Experiment gives Ga2S3 (Cc) a density of 3.65 g/cm³ (298 K) and a cohesive energy of 3.92 eV per atom (heats of formation). Within DFT (r2SCAN), monoclinic gallium(III) sulfide is found to have a calculated density of 3.56 g/cm^3 and a cohesive energy of 3.72 eV per atom.
RaBaPd2P2 (space group P21) was studied in DFT (r2SCAN), where its calculated density equals 7.19 g/cm^3, its energy relative to the most stable decomposition products equals 14 meV atom⁻¹, its cohesive energy equals 4.12 eV per atom and its density of states at the Fermi level equals 0.31 per eV per atom.